Calculated properties

formula; case; theory; q_Bader(Cu) [e]; Hirshfeld magnetic moment of Cu [μ_B]; total spin moment of the cell [μ_B]; minimum Cu–C distance [Å]
single Cu atom on freestanding graphene containing a 21.8° tilt grain boundary composed of 5-7 rings; at the site where it adsorbs; r2SCAN+rVV10; 0.24; 0.56; 1; 2.09